DFT results

When an O4 Si1 Ti1(100) slab (Pmn21, orthorhombic) (film 8.5 angstroms in thickness) is calculated with SevenNet-l3i5 (machine-learned potential), the specific surface energy is 1.30 J/m^2.
When the (101) surface of CaFe2P2 (I4/mmm) (10.7 Å film) is calculated with vdW-DF (remark: doubtful: it includes the strain energy of another functional's geometry), the specific surface energy is 1.63 J/m^2.